Computed values

Zr5TiZn4 (P4/mmm), (110) surface, 4.6 Å film
functional: HSE12
remark: doubtful: it includes the strain energy of another functional's geometry
surface formation energy: 1.8 J m⁻²

ZrPd₂Al₅(100) surface (I4/mmm), 4.1 Å film
functional: r2SCAN
D(E) averaged from about 0.2 eV below to about 0.2 eV above E_F: 0.616 states/eV per atom

BaPtP₂ (P2/m), platinum-site palladium (Pd_Pt), 1 in 8
functional: OFR2
D(E) averaged from about 0.4 eV below to about 0.4 eV above E_F: 0.135 states/eV per atom

NaAcPo₂(10-10) surface (R-3m), 8.3 Å film
functional: HSEsol
computed E_g: 1.6 eV

PtTe, (101) film, about 14 Å thick
functional: PBEsol
lattice parameter along the a axis: 3.938 Å
b: 7.813 Å
average nearest-neighbor distance ⟨d_NN⟩: 2.556 Å
distance between the outermost atomic planes: 11.42 Å

MgPb3S3Se (Cm), (010) surface, 10.2 Å film
functional: HISS
remark: doubtful: it includes the strain energy of another functional's geometry
surface formation energy: 0.4 J m⁻²

Co₄Pd(11-20) surface (R-3m), 5.1 Å film
functional: r2SCAN
D(E) averaged from about 0.2 eV below to about 0.2 eV above E_F: 0.806 states/eV per atom
largest local spin magnetic moment μ_spin: 2.131 Bohr magnetons

half-Heusler HfPtPb(110) surface, 11.3 Å film
functional: r²SCAN+SOC
computed E_g: 0.0 eV

BiSF (P3m1)
functional: rev-vdW-DF2
atomic volume: 20 Å³ per atom

MoAsP (P1)
functional: TASK
D(E) averaged from about 0.4 eV below to about 0.4 eV above E_F: 0.173 states/eV per atom

Rh2Cu5 (C2/c), (001) surface, 10.0 Å film
functional: HSE06
vacuum work function: 4.3 eV

Ti₄CuAl₅ (P3m1), aluminum-site zinc (Zn_Al) (site 4 of 5), 1 in 20
functional: LDA
D(E) averaged from about 0.4 eV below to about 0.4 eV above E_F: 0.819 states/eV per atom

Ag₃VSe₄ (P-43m), neutral selenium vacancy defect (Va_Se), 32-atom cell, from the pure elements
functional: PBEsol
defect formation enthalpy ΔH_f: 1.8 eV

VNi2Al (Fm-3m)
functional: HSE06
D(E) averaged from about 0.4 eV below to about 0.4 eV above E_F: 0.510 states/eV per atom

stannite-type Cu₂ZnSnS₄
functional: HSEsol
effective mass of electrons: 0.17 m_e

ScNb₂Al (P4/mmm), scandium-site magnesium (Mg_Sc), 1 in 8
functional: HSE06
D(E) averaged from about 0.4 eV below to about 0.4 eV above E_F: 0.606 states/eV per atom